First-principles data

At the r2SCAN meta-GGA level, ThZr2W3Re3 (space group P-3m1) shows a volume of 18.8 Å³/atom.

At the PET-MAD, by classical dynamics level, LiMgH3 (space group R3c) (element: H, temperature: 600, vacancies: 2) shows a log10 of H's tracer diffusion coefficient (or its upper limit) at 600 K with 2% of its sites empty, in dynamics under a universal potential of -6.23 cm²/s, a log10 of H's ionic conductivity (or its upper limit) at 600 K with 2% of its sites empty, in dynamics under a universal potential of -0.97 S/cm and an activation energy of H's diffusion with 2% of its sites empty, in dynamics under a universal potential of 0.31 eV.

At the a learned potential, on a structure that the potential relaxed and DFT didn't level, LaPt3Se4 (space group Pm-3n) shows a volume by a learned potential, on a structure that it relaxed and DFT didn't of 21.26 Å³ per atom, a formation energy by a learned potential, on a structure that it relaxed and DFT didn't of -0.844 eV per atom and an energy above rivals by a learned potential, on a structure that it relaxed and DFT didn't of 96 meV per atom.

According to r²SCAN+rVV10, ThSbTe (space group P4/nmm) has a volume of 29.8 Å³/atom.

According to RPBE against the same mixture, Y3Cu4Si4 (space group Immm) (compare: mixture) has an energy in RPBE above the mixture of its competing phases of 3 meV per atom.

According to PBEsol, Si: the Si(001) surface with 4 Cl added and 2 Si removed, structure 103bd8 has an energy from the start of -0.31 eV.

At the DFT-LDA level, LaNiGaGe (space group Cmcm) shows a net moment of 0.00 μB/atom.

According to r2SCAN meta-GGA, the (321) surface of GeSi10N12 (space group I-43m) (remark: may be polar) has a surface energy of 2.77 J/m2.

At the r2SCAN meta-GGA level, MgGaAlO4 (space group Imma) shows a density of 4.43 g/cm³, an energy above competing phases of 34 meV/atom and a cohesive energy of 5.59 eV/atom.

According to r²SCAN+rVV10, Li2GeMoO6 (space group R3) has a net moment of 0.00 μB/atom.

According to r2SCAN meta-GGA, Na5Ba2LaO6 (space group Cm) has a net moment of 0.00 μB/atom.

At the HSE (33% exact exchange) defect energies in mass action level, GaAs with Be impurities at 10^20.5 cm⁻³, grown at 900 °C under conditions corresponding to 0.7 on a scale from anion-poor (0) to anion-rich (1) shows a log10 of the holes per cm³ of 20.38.